{"formula": "BuSH adsorbed on bare Ir(111)", "case": "coverage 0.98 × 10¹⁴ cm⁻², molecular state", "xc": "r2SCAN+rVV10", "shortest bond from adsorbate S to surface Ir [Å]": 2.31, "largest change in C-H bond length on adsorption [Å]": 0.018, "largest change in S-C bond length on adsorption [Å]": 0.018, "largest change in S-H bond length on adsorption [Å]": 0.011}